| formula | space group | system | method | remark | lowest q = 0 optical phonon frequency ν_opt (minus sign if imaginary) [1/cm] |
|---|---|---|---|---|---|
| Ga4Al3Sb2As5 | R3m, No. 160 | - | PET-OMAD-S (machine-learned potential) | - | 29.70 |
| La3Ga | P4/mmm, No. 123 | - | DFT-HSE06 | doubtful: it relaxed to a cell whose proportions differ from the given one's by over 8% | 53.61 |
| Sc2ZnAl | P4/mmm, No. 123 | - | GAM | - | 168.2 |
| Y3Pd2Mg | P4/mmm, No. 123 | - | SevenNet-0 (machine-learned potential) | - | 52.23 |
| Na2Nb2Se3Te | P3m1, No. 156 | - | MACE-MPA-0 (machine-learned potential) | - | 34.15 |
| ScNi6Zn | P-6m2, No. 187 | - | SevenNet-l3i5 (machine-learned potential) | - | 100.5 |
| La3Hg2Sn4 | C2/m | - | PET-OMAD-S (machine-learned potential) | - | 48.27 |
| La2Te2HF | P-6m2, No. 187 | - | BLYP | - | 70.92 |
| BeCu3Te4 | P-43m, No. 215 | - | HSE03+SOC | - | 61.64 |
| TiFeN | P4/nmm | - | DFT-HSE06 | - | 158.0 |
| MgCd3SeTe3 | R3m, No. 160 | - | PET-OMAD-S (machine-learned potential) | - | 24.08 |
| C4H3BrN2 | P21/c, No. 14 | under 3 GPa pressure | rVV10 | - | 31.27 |
| cesium hexafluoroaluminate | I4/m, No. 87 | - | PET-MAD-S 1.6 (machine-learned potential) | - | 19.94 |
| ZnSiSbAs | I212121, No. 24 | - | PET-MAD-S 1.6 (machine-learned potential) | - | 70.71 |
| Si3H10Cl2N2O4 | P-1 | - | rVV10 | - | 17.22 |
| CrMnCu6 | P4/mmm, No. 123 | - | PET-OMat-S (machine-learned potential) | not the ground state | 115.5 |